Computed values

bond-breaking step that turns adsorbed CH3Br into adsorbed CH3 plus bromine adatom on Hf/N-terminated HfN(100)
functional: harmonic transition-state theory on RPBE//rev-vdW-DF2
remark: no saddle, as the path falls straight to the products; a reactant or product has no intact minimum
log10 of the reverse reaction rate per site in s⁻¹ at unit coverages and 300 °C: -12.0

Ni(tmeda)Cl2* + Al(C2H5)3* -> Ni(tmeda)Cl* + Al(C2H5)3Cl* on the Al-terminated (10-11) surface of Ni2Al3, tmeda: tetramethylethylenediamine
functional: harmonic transition-state theory on r2SCAN+rVV10//rev-vdW-DF2
remark: the same calculation in rev-vdW-DF2 missed its lab check on barriers; only an estimate, as no saddle converged; a reactant or product has no intact minimum
log10 of the reverse reaction rate per site in s⁻¹ at unit coverages and 300 °C: 2.3

the reaction SiHCl3* → SiHCl2* + Cl* on Si-terminated NbSi2(10-12) precovered with 16.3 F per nm², 1.53 nm² cell
functional: harmonic transition-state theory on optB88-vdW//rev-vdW-DF2
remark: the same calculation in rev-vdW-DF2 missed its lab check on clean surfaces' barriers; the surface itself rearranges; the layer rearranges into a higher form than its reference, and a lower one may exist; an adsorbed state may be short-lived; the layer has a lower arrangement that the search missed; the barrier may be too high, as the path starts above the reactants' lowest state; may include a further rebuilding of the surface
log10 of the reverse reaction rate per site in s⁻¹ at unit coverages and 300 °C: -13.5

the reaction SiHCl3* → SiHCl2* + Cl* on Si-terminated CoSi2(111) precovered with 9.0 Cl per nm², 1.12 nm² cell
functional: harmonic transition-state theory on optB88-vdW//rev-vdW-DF2
remark: the same calculation in rev-vdW-DF2 missed its lab check on clean surfaces' barriers; the surface itself rearranges; the layer rearranges into a higher form than its reference, and a lower one may exist; the barrier may be too high, as the path starts above the reactants' lowest state; the saddle has no imaginary mode on a rigid slab; may include a further rebuilding of the surface; the saddle is mainly another motion than the bond's breaking
log10 of the reverse reaction rate per site in s⁻¹ at unit coverages and 300 °C: -3.9

CH3OH(ad) → CH2OH(ad) + H(ad) on Cp/Mo(321) (Cp precoverage 2.4 × 10¹⁴ cm⁻²), surface cell area 1.67 nm²
functional: harmonic transition-state theory on RPBE//rev-vdW-DF2
remark: the layer has a lower arrangement that the search missed
log10 of the reverse reaction rate per site in s⁻¹ at unit coverages and 300 °C: 2.7

reaction TiCp2* → Ti(Cp)* + (Cp)* on Si-terminated C49-TiSi2(021) (axes a < c < b)
functional: harmonic transition-state theory on rev-vdW-DF2
remark: this method missed its lab check on barriers
log10 of the reverse reaction rate per site in s⁻¹ at unit coverages and 300 °C: 0.6

reaction Al(CH3CH(CH2)CH3)3* → Al(CH3CH(CH2)CH3)2* + CH3CH(CH2)CH3* on Al-terminated D023-ZrAl3(110)
functional: harmonic transition-state theory on optB88-vdW//rev-vdW-DF2
remark: the same calculation in rev-vdW-DF2 missed its lab check on barriers; no saddle, as the path falls straight to the products; a reactant or product has no intact minimum
log10 of the reverse reaction rate per site in s⁻¹ at unit coverages and 300 °C: 9.8

CH3C(ads) → CH3(ads) + C(ads) on mixed-terminated (Si/Ti) Ti5Si3(0001)
functional: harmonic transition-state theory on r2SCAN+rVV10//rev-vdW-DF2
remark: the same calculation in rev-vdW-DF2 missed its lab check on barriers; run without spin, with rev-vdW-DF2's change with spin added; the program warned about an electronic state; an adsorbed atom has sunk below the surface; the barrier may be far too high, as the top wasn't joined to the reactant; no saddle, as the path falls straight to the products
log10 of the reverse reaction rate per site in s⁻¹ at unit coverages and 300 °C: -22.3

the reaction CH3* → CH2* + H* on Si-terminated PtSi(011) (axes b < a < c) precovered with 15.8 Si per nm², 1.58 nm² cell
functional: harmonic transition-state theory on optB88-vdW//rev-vdW-DF2
remark: the same calculation in rev-vdW-DF2 missed its lab check on clean surfaces' barriers; the surface itself rearranges; the layer rearranges into a lower form than its reference; an adsorbed state may be short-lived; the barrier may be too high, as the path starts above the reactants' lowest state; the search may have missed a lower arrangement of the layer
log10 of the reverse reaction rate per site in s⁻¹ at unit coverages and 300 °C: -4.8

the reaction CH3CH2I* → CH2CH2I* + H* on Ru(0001) precovered with 9.8 CO per nm², 1.02 nm² cell
functional: harmonic transition-state theory on r2SCAN+rVV10//rev-vdW-DF2
remark: the same calculation in rev-vdW-DF2 missed its lab check on clean surfaces' barriers; an adsorbed state may be short-lived; only an estimate, as no saddle converged; further bonds break past the saddle
log10 of the reverse reaction rate per site in s⁻¹ at unit coverages and 300 °C: 9.5

elementary step Si3H8* → SiH3SiHSiH3* + H* on the Si-terminated (10-12) surface of TaSi2 at a preadsorbed Si coverage of 11.8 nm⁻², surface cell area 1.53 nm²
functional: harmonic transition-state theory on RPBE//rev-vdW-DF2
log10 of the reverse reaction rate per site in s⁻¹ at unit coverages and 300 °C: -4.5
log10 of the reaction probability per gas-surface collision at 300 °C: -13.5

dissociation of adsorbed SiHI2 into adsorbed SiI2 and H on the N-covered, Si-terminated Mo3Si(110) surface (14.8 N nm⁻²), surface cell area 1.35 nm²
functional: harmonic transition-state theory on rev-vdW-DF2
remark: this method missed its lab check on clean surfaces' barriers; the surface itself rearranges; the layer rearranges into a lower form than its reference; the layer has a lower arrangement that the search missed; counts from the reactant's rearranged layer; the top may be too high, as its layer is in a higher form than the reactant's; may include a further rebuilding of the surface; the products may have a lower form, or attract
log10 of the reverse reaction rate per site in s⁻¹ at unit coverages and 300 °C: 11.8

Ir(CH2CHCH2)(CO)3* → Ir(CH2CHCH)(CO)3* + H* on Ir(111)
functional: harmonic transition-state theory on rev-vdW-DF2
remark: this method missed its lab check on barriers; the barrier may be far too high, as the path may not begin at the reactant's lowest pose; it probably has a faster way to split
log10 of the reverse reaction rate per site in s⁻¹ at unit coverages and 300 °C: 7.4
log10 of the reaction probability per gas-surface collision at 300 °C: 0.0

decomposition of adsorbed Si3H8 to adsorbed SiH3SiH2SiH2 and adsorbed H on silicon-terminated tetragonal WSi2(112) with 9.6 extra silicon atoms preadsorbed per square nanometer, surface cell area 1.24 nm²
functional: harmonic transition-state theory on optB88-vdW//rev-vdW-DF2
remark: the same calculation in rev-vdW-DF2 missed its lab check on clean surfaces' barriers; the surface itself rearranges
log10 of the reverse reaction rate per site in s⁻¹ at unit coverages and 300 °C: 2.5

reaction Si2H6* → 2 SiH3* on Ni-terminated δ-Ni2Si(100) (axes b < a < c) precovered with 2.9 PF3 per nm², surface cell area 1.05 nm²
functional: harmonic transition-state theory on rev-vdW-DF2
remark: this method missed its lab check on clean surfaces' barriers; the layer rearranges into a higher form than its reference, and a lower one may exist; the barrier may be too high, as the path starts above the reactants' lowest state; the saddle has no imaginary mode on a rigid slab; the barrier may be too low, as DFT didn't follow the whole path; an earlier saddle may be higher
log10 of the reverse reaction rate per site in s⁻¹ at unit coverages and 300 °C: 0.6

Co(CO)2* → Co(CO)* + CO* on CO-precovered (6.6 nm⁻²) Al/Co-terminated CoAl(110), surface cell area 0.91 nm²
functional: harmonic transition-state theory on optB88-vdW//rev-vdW-DF2
remark: the same calculation in rev-vdW-DF2 missed its lab check on clean surfaces' barriers
log10 of the reverse reaction rate per site in s⁻¹ at unit coverages and 300 °C: 6.5

elementary step Si2H6* → SiH3SiH2* + H* on CoSi(100) (Co/Si termination, CO precoverage 3.4 nm⁻²), surface cell area 1.17 nm²
functional: harmonic transition-state theory on optB88-vdW//rev-vdW-DF2
remark: the same calculation in rev-vdW-DF2 missed its lab check on clean surfaces' barriers; no saddle was found on the path
log10 of the reverse reaction rate per site in s⁻¹ at unit coverages and 300 °C: 9.9
log₁₀ of the reaction probability per gas-surface collision at 300 °C, without blocking by the layer: 0.0

decomposition of surface-bound CH3CH2I to surface-bound CH2CH2I and H on Rh(111) with 3.0 coadsorbed PF3 per nm², surface cell area 1.01 nm²
functional: harmonic transition-state theory on r2SCAN+rVV10//rev-vdW-DF2
remark: the same calculation in rev-vdW-DF2 missed its lab check on clean surfaces' barriers; an adsorbed state may be short-lived; the slab's lower magnetic state isn't used; further bonds break past the saddle
log10 of the reverse reaction rate per site in s⁻¹ at unit coverages and 300 °C: 8.2

reaction Co(tmeda)Cl2* + O* → Co(CH3N(CH3)CH2CHN(CH3)CH3)Cl2* + OH* on Co(0001), tmeda: tetramethylethylenediamine
functional: harmonic transition-state theory on rev-vdW-DF2
remark: this method missed its lab check on barriers; the barrier may be far too high, as the path may not begin at the reactant's lowest pose; further bonds break past the saddle
log10 of the reverse reaction rate per site in s⁻¹ at unit coverages and 300 °C: 2.3

SiH3Cl* → SiH2Cl* + H* on Si-terminated IrSi(011) (b < a < c) with 19.1 Ir nm⁻² preadsorbed, surface cell area 1.57 nm²
functional: harmonic transition-state theory on r2SCAN+rVV10//rev-vdW-DF2
remark: the same calculation in rev-vdW-DF2 missed its lab check on clean surfaces' barriers; an adsorbed state may be short-lived; the saddle is mainly another motion than the bond's breaking
log10 of the reverse reaction rate per site in s⁻¹ at unit coverages and 300 °C: -6.3

the reaction N2H4* + F* → NH2NH* + HF* on Pt(111)
functional: harmonic transition-state theory on RPBE//rev-vdW-DF2
log10 of the reverse reaction rate per site in s⁻¹ at unit coverages and 300 °C: 8.7

reaction CuI* → Cu* + I* on Al-terminated θ-CuAl2(001) precovered with 6.8 I per nm², surface cell area 1.46 nm²
functional: harmonic transition-state theory on rev-vdW-DF2
remark: this method missed its lab check on clean surfaces' barriers; the surface itself rearranges; an adsorbed atom has sunk below the surface; an adsorbed state may be short-lived; the saddle has no imaginary mode on a rigid slab; the saddle is mainly another motion than the bond's breaking; may be too fast, as any rise to the separated fragments isn't counted; a reactant or product has no intact minimum
log10 of the reverse reaction rate per site in s⁻¹ at unit coverages and 300 °C: 10.6

Ta(CH3)(NH2)Cl2* + CH3* formation from Ta(CH3)2(NH2)Cl2* on the (10-11) plane of ε-TaN with a terminating N layer
functional: harmonic transition-state theory on r2SCAN+rVV10//rev-vdW-DF2
remark: the same calculation in rev-vdW-DF2 missed its lab check on barriers
log10 of the reverse reaction rate per site in s⁻¹ at unit coverages and 300 °C: 2.5

the reaction CH3CCCCH2* → CH3CC* + CH2C* on Al/Rh-terminated RhAl(110) precovered with 4.9 AlCl per nm², 1.01 nm² cell
functional: harmonic transition-state theory on rev-vdW-DF2
remark: this method missed its lab check on clean surfaces' barriers
log10 of the reverse reaction rate per site in s⁻¹ at unit coverages and 300 °C: 3.2

reaction Mo(OH)Cl4* + H* → MoCl4* + H2O* on Si-terminated Mo5Si3(110)
functional: harmonic transition-state theory on r2SCAN+rVV10//rev-vdW-DF2
remark: the same calculation in rev-vdW-DF2 missed its lab check on barriers; a bond is so stretched that an adsorbate may be little more than its pieces; the barrier may be far too high, as the path may not begin at the reactant's lowest pose; only an estimate, as no saddle converged; further bonds break past the saddle
log10 of the reverse reaction rate per site in s⁻¹ at unit coverages and 300 °C: 2.5

Me-amd release from adsorbed SiI3N(C(CH3)(NCH3))(CH3) to give adsorbed Me-amd and adsorbed SiI3 on Ni/Si-terminated NiSi(010) (axes b < a < c), Me-amd: N,N'-dimethylacetamidinate
functional: harmonic transition-state theory on r2SCAN+rVV10//rev-vdW-DF2
remark: the same calculation in rev-vdW-DF2 missed its lab check on barriers; an adsorbate has partly split; the path may rise further; only an estimate, as no saddle converged; further bonds break past the saddle
log10 of the reverse reaction rate per site in s⁻¹ at unit coverages and 300 °C: -8.8

reaction Ni(Cp)* + O* → Ni(cyclo[CCHCHCHCH])* + OH* on Ni(111)
functional: harmonic transition-state theory on RPBE//rev-vdW-DF2
remark: an adsorbate's ring lies on the surface, and has nearly left its metal
log10 of the reverse reaction rate per site in s⁻¹ at unit coverages and 300 °C: 7.3

the reaction Hf(MeCp)2* → Hf(cyclo[C(CH2)CHCHCHCH])(MeCp)* + H* on Si-terminated HfSi(210) (axes b < c < a)
functional: harmonic transition-state theory on r2SCAN+rVV10//rev-vdW-DF2
remark: the same calculation in rev-vdW-DF2 missed its lab check on barriers; an adsorbate's ring lies on the surface, and has nearly left its metal; the barrier may be too low, as DFT didn't follow the whole path
log10 of the reverse reaction rate per site in s⁻¹ at unit coverages and 300 °C: 2.7

*Al(CH3)2Cl + *Ti(CH3)Cl3 → *Al(CH3)2Cl2 + *Ti(CH3)Cl2 on Al-terminated Al3Ti(110)
functional: harmonic transition-state theory on optB88-vdW//rev-vdW-DF2
remark: the same calculation in rev-vdW-DF2 missed its lab check on barriers; further bonds break past the saddle
log10 of the reverse reaction rate per site in s⁻¹ at unit coverages and 300 °C: 6.8

the reaction Al(CH3)3F* + RuF4* → Al(CH3)2F* + Ru(CH3)F4* on Al/Ru-terminated RuAl(110)
functional: harmonic transition-state theory on optB88-vdW//rev-vdW-DF2
remark: the same calculation in rev-vdW-DF2 missed its lab check on barriers; the path may not begin at the reactant's pose; further bonds break past the saddle
log10 of the reverse reaction rate per site in s⁻¹ at unit coverages and 300 °C: 0.4

reaction Si3H8* → SiH3SiH2SiH2* + H* on Si-terminated MnP-type RhSi(011) (axes b < a < c) precovered with 4.4 PF3 per nm², surface cell area 1.58 nm²
functional: harmonic transition-state theory on RPBE//rev-vdW-DF2
remark: the saddle has no imaginary mode on a rigid slab
log10 of the reverse reaction rate per site in s⁻¹ at unit coverages and 300 °C: 10.0

reaction Ti(N(CH3)2)3(NH2)(Cp)* → Ti(N(CH3)2)3(Cp)* + NH2* on N/Ti-terminated TiN(100)
functional: harmonic transition-state theory on rev-vdW-DF2
remark: this method missed its lab check on barriers
log10 of the reverse reaction rate per site in s⁻¹ at unit coverages and 300 °C: 12.3